DFT results

Calculations on AlTa (I4_1/amd) with optB88-vdW (remark: doubtful: it includes the strain energy of another functional's geometry) yield an E_f of -0.16 eV/atom. In experiments on AlTa (phase not stated), the formation enthalpy is -19.2 kcal/mol (298 K).
Calculations on CoHf3Si3 (C2/m) with HSE (remark: doubtful: it includes the strain energy of another functional's geometry) yield an E_f of -0.81 eV/atom.
Calculations on ordered W2MoZr0.5Ti0.5S8 (Amm2) with HSE (remark: doubtful: it includes the strain energy of another functional's geometry) yield an E_f of -0.94 eV/atom.
Calculations on ordered In0.25Al0.75P0.75Sb0.25 (R3m) with optPBE-vdW (remark: doubtful: it includes the strain energy of another functional's geometry) yield an E_f of -0.41 eV/atom.